Simulation summary

Sc2Zr2GeS8 in C2/m by r²SCAN → formation energy per atom -1.68 eV per atom
Pa2MnCo5B2 in P4/mbm by r²SCAN → formation energy per atom -0.27 eV per atom
NaCa5Nb6O19 in P21 by r²SCAN → formation energy per atom -3.07 eV per atom
LiYMo6S8 in P-1 by r2SCAN+rVV10 → formation energy per atom -1.09 eV per atom
Cd3ZnTe4 in P-43m by r2SCAN+rVV10 → formation energy per atom -0.51 eV per atom
ZrNbCAs in P-6m2 by r²SCAN → formation energy per atom -0.96 eV per atom
SrNdAlGeO6 in P21/m by r²SCAN → formation energy per atom -3.03 eV per atom
Sc2Zr2Tl2C3 in R-3m, no spin by r²SCAN → formation energy per atom -0.74 eV per atom
Sr2TeS in R-3m by r2SCAN+rVV10 → formation energy per atom -2.22 eV per atom
Dy2CF2 in P-3m1 by r²SCAN → formation energy per atom -2.73 eV per atom
NaAgAl2O4 in Pc by r²SCAN → formation energy per atom -2.47 eV per atom
ZrAl4C4 in P-3m1 by r²SCAN → formation energy per atom -0.39 eV per atom
ZnTa27WSi8N40 in P-6m2 by r²SCAN → formation energy per atom -1.23 eV per atom
BeTe in P63mc by r2SCAN+rVV10 → formation energy per atom -0.46 eV per atom
Mn3Ir5 in Cmmm by r²SCAN → formation energy per atom -0.33 eV per atom
Nb in Pnma by r²SCAN → formation energy per atom 0.03 eV per atom
Nb3Ir5 in I4/mmm by BEEF-vdW → formation energy per atom -0.56 eV per atom
Zr5Ge2Si in I4/mcm by r²SCAN → formation energy per atom -0.84 eV per atom
MoSi6PSe8S8 in P1 by r2SCAN+rVV10 → formation energy per atom -0.49 eV per atom
ThZr2N4 in Pnma by HSE06 → formation energy per atom -1.69 eV per atom
Cu2RuI5 in Cm by revTPSS → formation energy per atom 0.01 eV per atom
K2ZnZrSeS3 in Cm by r²SCAN → formation energy per atom -1.48 eV per atom
Hf3C2Sb2 in R-3m by r²SCAN → formation energy per atom -0.82 eV per atom
Sc2Te in Pnma by r²SCAN → formation energy per atom -0.92 eV per atom
Ca4Fe14O25 in R32 by r2SCAN+U → formation energy per atom -1.96 eV per atom
CsSmMgSe3 in Cmcm by r²SCAN → formation energy per atom -1.84 eV per atom
Ti2SnSb3 in Fmm2 by r²SCAN → formation energy per atom -0.36 eV per atom
BaSc2Os in P4/nmm by r²SCAN → formation energy per atom -0.23 eV per atom
MgIn10Se10S6 in P2/m by r2SCAN+rVV10 → formation energy per atom -0.76 eV per atom
VF4 in P21/c by r2SCAN+U+rVV10 → formation energy per atom -2.98 eV per atom [experiment: formation enthalpy -1404 kJ/mol (298 K)]
RaNbO3 in P63/mmc by r2SCAN+rVV10 → formation energy per atom -3.07 eV per atom
W17InP2 in P4/mmm by r²SCAN → formation energy per atom -0.01 eV per atom